Simulation summary

Crystal & Space group & Case & Functional & Remark & Result \\
\hline
TiNbV4 & F-43m & neutral V-on-Nb antisite, 24-atom cell, from the pure elements & HSE06 & doubtful: it includes the strain energy of another functional's geometry & E$_{f}$ 0.53 eV \\
Sc-Co-Au compound ScCo$_{4}$Au & F$\bar{4}$3m & - & r²SCAN & - & DOS within ~0.4 eV of E$_{F}$ 0.974 states/eV per atom; spin polarization near the Fermi level -64.77 %; largest on-site spin moment 1.792 μB \\
lithium cerium bismuth arsenide Li$_{6}$Ce$_{2}$BiAs$_{3}$ & Cm & - & PET-OMat-S (machine-learned potential) & - & bulk modulus 44 GPa \\
Pd$_{2}$Ni$_{2}$GeSi & P4mm & V$_{\mathrm{Pd}}^{0}$ center (next to 4 Ge, 4 Ni, 4 Pd and 1 Si), periodic cell with 24 atoms & r²SCAN+rVV10 & - & DOS within ~0.4 eV of E$_{F}$ 0.246 states/eV per atom \\
Ga$_{3}$NPAs & Imm2 & (100) facet, thickness t = 5.5 Å & r²SCAN & - & valence band maximum below the vacuum level 4.88 eV \\
Mg$_{2}$Cd$_{3}$S$_{3}$Se$_{2}$ & R3m & - & r²SCAN & - & direction-averaged hole mass m$_{h}$ (harmonic mean) 0.439 m_0 \\
elemental silicon & C2/m & (110) facet, 10.8-Å-thick slab passivated with hydrogen & GGA-PBEsol & - & surface energy γ relative to the bulk crystal and gas-phase H$_{2}$ 0.132 J/m^2 \\
Ti2Te3Se3 & Pm & - & rev-vdW-DF2 & - & formation energy per atom -0.68 eV/atom \\
barium diazide & P2$_{1}$/m & (010) facet, thickness t = 10.8 Å & HISS & - & conduction band minimum below the vacuum level 0.95 eV \\
HfZr3S6Se2 & P2/m & Te substituting for Se, 12.5% Te & HSE06+D3(BJ) & - & calculated maximum gap around the Fermi energy 0.812 eV; calculated ε(lowest unoccupied) − ε(highest occupied) 0.812 eV \\
Ca-Cu-Al compound CaCu$_{2}$Al & P6$_{3}$/mmc & - & GGA-PBEsol & doubtful & DOS within ~0.4 eV of E$_{F}$ 0.464 states/eV per atom \\
dilead trioxide & Pnma & (001) facet, thickness t = 11.7 Å & r²SCAN+rVV10 & doubtful: the cells may differ in a second way, such as a distortion that only some of them made, so their differences needn't come from the stated change & conduction band minimum below the vacuum level 4.00 eV \\
TiNiSi-type YPdAl & - & (001) facet, thickness t = 15.3 Å & HSE06 & - & calculated VBM–CBM gap 0.00 eV \\
Sr-Cu compound SrCu & Pnma & La$_{\mathrm{Sr}}$ center (7-fold site), 1 out of 16 & r²SCAN & - & DOS within ~0.4 eV of E$_{F}$ 0.569 states/eV per atom \\
Hf$_{3}$Sn$_{2}$Se$_{5}$Te$_{5}$ & P1 & V$_{\mathrm{Se}}^{0}$ center (site 2 of 5), relative to the pure elements, supercell of 30 atoms & PET-OMAD-S (machine-learned potential) & doubtful: it includes the strain energy of another functional's geometry & E$_{f}$ 0.45 eV \\
palladium iridium silicide PdIr$_{2}$Si$_{2}$ & C2/m & - & BEEF-vdW & - & volume per atom 14.9 Å³/atom \\
brownmillerite C2A & - & Rh$_{\mathrm{Al}}$ center (4-fold site), 1 out of 8 & AK13 & - & net magnetic moment of the simulation cell (spin only) 2 μB; largest on-site spin moment 1.334 μB \\
Ir-Ga-Al compound IrGaAl$_{4}$ & I4$_{1}$/amd & (010) facet, thickness t = 6.3 Å & r²SCAN+rVV10+SOC & - & calculated VBM–CBM gap 0.00 eV \\
Mn-Ga-Sn compound Mn$_{2}$Ga$_{2}$Sn & - & (0001) thin film, ca. 15 Å thick, in the ordered crystal's own setting, outermost Ga sites occupied by Cd & r²SCAN & - & work function Φ 3.97 eV \\
Pt-Sn compound Pt$_{3}$Sn$_{2}$ & Cmcm & H$_{\mathrm{i}}^{0}$ center, periodic cell with 30 atoms & GGA-PBEsol & - & DOS within ~0.4 eV of E$_{F}$ 0.366 states/eV per atom \\
nickel(II) aluminate & I4$_{1}$/amd & Zn$_{\mathrm{Ni}}$ center, 1 out of 4 & mBEEF & doubtful: the cells may be in different spin or electronic states, so their differences needn't come from the stated change & DOS within ~0.4 eV of E$_{F}$ 0.102 states/eV per atom; largest on-site spin moment 1.731 μB \\
strontium tellurate & Pbcn & (001) facet, thickness t = 7.6 Å & HISS & - & calculated VBM–CBM gap 4.97 eV \\
Ti$_{2}$SbTe$_{2}$ & R$\bar{3}$m & - & TM & - & DOS within ~0.4 eV of E$_{F}$ 0.750 states/eV per atom \\
Ti$_{2}$Mo$_{2}$S$_{5}$Se$_{3}$ & P3m1 & V$_{\mathrm{Mo}}^{0}$ center (next to 3 S and 3 Se), periodic cell with 36 atoms & r²SCAN+D3(BJ) & - & average outward displacement of the defect's nearest neighbors 0.080 Å; largest atomic shift in the host crystal 0.238 Å \\
Fr$_{2}$HgF$_{2}$Cl$_{2}$ & I4/mmm & (100) facet, thickness t = 9.9 Å & HSE06 & - & valence band maximum below the vacuum level 6.43 eV \\
Ti-Al compound Ti$_{2}$Al$_{3}$ & - & (100) thin film, approximately 8 Å thick, {110} in cubic notation, with silicon replacing the outermost aluminum & GGA-PBEsol & - & work function Φ 3.92 eV \\
NaH & Fm-3m & neutral Na vacancy, 54-atom cell, H-rich & GGA-PBEsol & - & E$_{f}$ 2.66 eV \\
Sr2TiAlO6 & Fm-3m & Ba substituting for Sr, 1 in 8 & BLYP & doubtful: it includes the strain energy of another functional's geometry & energy of substitution 0.64 eV \\
dipalladium silicide & P4/nmm & - & SevenNet-l3i5 (machine-learned potential) & - & bulk modulus 179 GPa \\
K2PtI4 & P4/mmm & - & GGA-PBEsol & doubtful: differences from other cells or methods may come from unequal k-meshes, smearings or other settings & average ε$_{∞}$ 3.624 \\
strontium bismuth zirconium oxide SrBi$_{2}$ZrO$_{6}$ & R3 & - & GGA-PBEsol & - & formation energy per atom -2.28 eV/atom \\
güggenite (MgCu$_{2}$O$_{3}$) & - & Bi$_{\mathrm{Cu}}$ center, 25% Bi doping & GGA-PBEsol & - & DOS within ~0.4 eV of E$_{F}$ 0.342 states/eV per atom \\